formula; system; theory; resistivity at 300 K [μΩ cm]; expt.
3C-silver; shear strain of +1.5% between the [110] and [001] directions; r2SCAN meta-GGA; 2; unstrained Ag (Fm-3m): resistivity = 1.62 μΩ cm (bulk)